DFT results

## ZnSnO₂ (I4mm, #107)
LAK results
CBM effective mass: 0.24 m_0